Computed values

Within DFT (PBEsol), MoCu2Co [Cmcm] is found to have a R at 589 nm of 60.55 %, an index of refraction at 589 nm of 3.901, an Im(ñ) at 589 nm of 3.941, an index of refraction at 193 nm of 1.192 and an Im(ñ) at 193 nm of 1.991. Within BEEF-vdW, PbHgTe2 [P4/mmm] is found to have a D(E) averaged from about 0.2 eV below to about 0.2 eV above EF of 0.561 states/eV per atom. SrPb2Te3 [P-3m1] was studied in DFT (r2SCAN), where its average electron effective mass equals 0.20 m_0. C20H12I2N4O4 [Cc] was studied in rVV10, where its crystallographic density Dx equals 2.130 g/cm^3, its mean nearest-neighbour distance equals 1.220 Å, its length of lattice vector a equals 10.97 Å, its unit-cell edge length b equals 9.783 Å, its cell length c equals 18.23 Å and its lattice angle β of the conventional cell equals 93.73 deg.